- triclinic O8 V3 Zn2 (space group P1, #1), 600 K: r²SCAN+U median phonon mean free path for heat conduction 33 nm, median group velocity of heat-carrying phonons 3.6 km s⁻¹, median heat-carrier lifetime 9.4 ps
- tetragonal Cs2 F4 Mn1 (space group I4/mmm, #139), 300 K: r²SCAN+U median phonon mean free path for heat conduction 16 nm, median group velocity of heat-carrying phonons 1.8 km s⁻¹, median heat-carrier lifetime 7.4 ps
- scheelite YbPO4, 600 K: r²SCAN median phonon mean free path for heat conduction 16 nm, median group velocity of heat-carrying phonons 3.0 km s⁻¹, median heat-carrier lifetime 4.9 ps
- cubic Al3 In1 P4 (space group P-43m, #215), 600 K: r²SCAN median phonon mean free path for heat conduction 79 nm, median group velocity of heat-carrying phonons 3.3 km s⁻¹, median heat-carrier lifetime 25 ps